First-principles data

r2SCAN+rVV10 with HSE06 band edges gives R-3m SrSn2As2(0001) on R3m ZrCl2(0001) (remark: this method failed a lab check: a barrier's change between two metals on one substrate) an n-SBH of 0.75 eV and a p-SBH of 0.62 eV.
DFT (r2SCAN) predicts that a largely disordered BaNi electrode on amorphous alumina, with 7 O/nm² at the interface (remark: a learned potential made the glass; this method failed its lab check) has an effective workfunction Φ_eff of 3.215 eV.
a dielectric-dependent hybrid+SOC gives a lanthanum aluminate/BiAlO3 heterostructure, coherently strained to (001)-oriented NdGaO3 (remark: this method failed a lab check: barrier for electrons) an electron barrier from LaAlO3 into BiAlO3 of -2.035 eV.
r2SCAN+rVV10 predicts that cubic LuPd (100) on top of α-V2C (111) has a separation work of 3.48 J m-2, a closest atomic contact across the interface of 2.34 Å and a work function of LuPd minus that of V2C of 0.11 eV.
r2SCAN+rVV10 with HSE06 band edges predicts that C2/c Nb2O5(100) on Fm-3m Mg2Sn(111) has a hole barrier from Nb2O5 into Mg2Sn of -4.22 eV and an electron barrier from Mg2Sn into Nb2O5 of -0.15 eV.
r2SCAN with HSE06 band edges predicts that H-terminated diamond (110) contacted by tantalum hemicarbide (remark: this method failed its lab check) has an n-SBH of 4.87 eV and a p-SBH of 0.43 eV.
r2SCAN+rVV10 predicts that monoclinic tantalum diantimonide (20-1) on top of tetragonal dizirconium silicide (211) has a separation work of 2.32 J m-2, a closest atomic contact across the interface of 2.61 Å and a work function of TaSb2 minus that of Zr2Si of 0.80 eV.
DFT (r2SCAN) predicts that α-Ga2O3 (0001) contacted by Sc5Sn3 has an interface energy E_int of -4.51 J m-2.
r2SCAN+rVV10 predicts that 1L-WSeTe/1L-platinum ditelluride has an interlayer binding energy per unit area of 15.59 meV Å⁻², an interlayer distance of 3.912 Å and an interface dipole (ID) of -0.141 eV.
hybrid DFT (HSE06) predicts that tetragonal zinc germanium phosphide (110) with a tetragonal zinc germanium arsenide (110) overlayer (remark: not checked against measurements) has a hole barrier from ZnGeAs2 into ZnGeP2 of 0.46 eV and an electron barrier from ZnGeP2 into ZnGeAs2 of -0.37 eV.
HSE06+SOC gives Ge/GaAs0.625P0.375 on Ge(110) a hole barrier from Ge into GaAs0.625P0.375 of 0.702 eV, a calculated energy gap of Ge of 0.716 eV and a calculated energy gap of GaAs0.625P0.375 of 1.552 eV.
r2SCAN+rVV10 with HSE06 band edges predicts that orthorhombic ScAlN2 (010) [wurtzite (10-10)] with a rhombohedral boron (01-12) overlayer has a hole barrier from B into ScAlN2 of 1.81 eV and an electron barrier from ScAlN2 into B of -0.35 eV.
r2SCAN with HSE06 band edges gives germanium (111) contacted by Pt3Zn (remark: this method failed its lab check) an n-SBH of 0.76 eV and a p-SBH of -0.10 eV.
r2SCAN with hybrid band edges predicts that the amorphous Zr0.6Tm0.4O1.8–4H-SiC interface (remark: a learned potential made the glass; this method failed a lab check: barrier for electrons; 4f levels left out) has an electron barrier from 4H-SiC into Zr0.6Tm0.4O1.8 of 0.403 eV.
r2SCAN+rVV10 predicts that orthorhombic ditungsten carbide (101) on top of tetragonal Zr3GeO8 (101) (remark: this method failed a lab check: work of separation) has a separation work of 2.24 J m-2.
DFT (r2SCAN) predicts that InGaAs2 (001) contacted by VIr3 has an interface energy E_int of 1.34 J m-2.
r2SCAN+rVV10 predicts that tetragonal barium peroxide (001) on top of hexagonal calcium monophosphide (10-10) has a separation work of 1.69 J m-2, a closest atomic contact across the interface of 1.59 Å and a dipole-induced potential shift at the interface of -0.17 eV.
r2SCAN+rVV10 predicts that hexagonal zinc oxide (10-10) on top of cubic sodium fluoride (100) has a separation work of 0.60 J m-2, a closest atomic contact across the interface of 2.12 Å and a dipole-induced potential shift at the interface of 1.74 eV.
r2SCAN+rVV10 gives orthorhombic titanium digermanide (001) on top of tetragonal Ca2ZnN2 (001) a closest atomic contact across the interface of 1.89 Å and a dipole-induced potential shift at the interface of 2.84 eV.
DFT (r2SCAN) predicts that a crystalline TiW electrode on amorphous hafnium oxide (remark: a learned potential made the glass; this method failed its lab check) has an effective workfunction Φ_eff of 3.726 eV.
HSE06+SOC predicts that an In0.4375Al0.5625As0.625Sb0.375/InxGa1−xSb (x = 0.4375) heterostructure, coherently strained to (001)-oriented Al0.5Ga0.5Sb has an electron barrier from In0.4375Al0.5625As0.625Sb0.375 into In0.4375Ga0.5625Sb of -0.068 eV, a hole barrier from In0.4375Al0.5625As0.625Sb0.375 into In0.4375Ga0.5625Sb of -0.588 eV, a calculated energy gap of In0.4375Al0.5625As0.625Sb0.375 of 0.969 eV and a calculated energy gap of In0.4375Ga0.5625Sb of 0.313 eV.
r2SCAN+rVV10 with HSE06 band edges gives Pm-3m YZn(110) on P-4m2 AlInAs2(100) [zincblende (110)] (remark: this method failed a lab check: a barrier's change between two metals on one substrate) an n-SBH of 0.38 eV and a p-SBH of 1.02 eV.
r2SCAN+rVV10 with HSE06 band edges gives tetragonal barium calcium tungstate (110) with a tetragonal strontium orthotitanate (001) overlayer a hole barrier from Sr2TiO4 into Ba2CaWO6 of 0.44 eV and an electron barrier from Ba2CaWO6 into Sr2TiO4 of -0.27 eV.
r2SCAN+rVV10 gives titanium disilicide (010) [Cmcm] on top of tetragonal InGaAs2 (100) [zincblende (110)] a closest atomic contact across the interface of 2.41 Å and a dipole-induced potential shift at the interface of -1.02 eV.
r2SCAN+rVV10 predicts that tantalum nitride (10-11) [P-62m] on top of cubic YIr2 (100) has a separation work of 3.75 J m-2, a closest atomic contact across the interface of 2.18 Å and a work function of TaN minus that of YIr2 of 0.26 eV.
r2SCAN+rVV10 gives tetragonal zinc germanium arsenide (110) on top of cubic copper(I) bromide (110) a separation work of 0.85 J m-2, a minimum atom–atom separation across the interface of 2.28 Å and a dipole-induced energy shift at the interface of -0.11 eV.
r2SCAN+rVV10 with HSE06 band edges predicts that Pmn21 WTe2(001) on Pnma YF3(010) (remark: this method failed a lab check: a barrier's change between two metals on one substrate) has an n-SBH of 4.25 eV and a p-SBH of 6.07 eV.
r2SCAN+rVV10 predicts that tetragonal titanium trialuminide (112) on top of tetragonal zirconia (100) (remark: this method failed a lab check: work of separation) has a separation work of 1.41 J m-2.
r2SCAN+rVV10 predicts that cubic zirconia (110) (distorted by relaxation) on top of tetragonal molybdenum dioxide (100) (remark: it rests on a soft mode; an idealized interface; this method failed its lab check) has a relaxed-ion interfacial 1/C of 1.3 m²/F and a relaxed-ion EOT penalty of 0.4 Å.
r2SCAN+rVV10 with HSE06 band edges predicts that cubic potassium manganese fluoride (100) with a brownmillerite barium indate (100) overlayer has a hole barrier from Ba2In2O5 into KMnF3 of 1.12 eV and an electron barrier from KMnF3 into Ba2In2O5 of -1.78 eV.
DFT (r2SCAN) predicts that diamond (110) contacted by RhSn has an interface energy E_int of 4.43 J m-2.
r2SCAN+rVV10 gives cadmium (0001) on a nickel disilicide (110) (fluorite structure) substrate an ideal work of separation (W_sep) of 1.17 J m-2, an effective work of adhesion min(W_sep, 2γ_metal) of 0.92 J m-2, an equilibrium wetting angle θ_eq of 0 deg and an interfacial distance of 2.68 Å.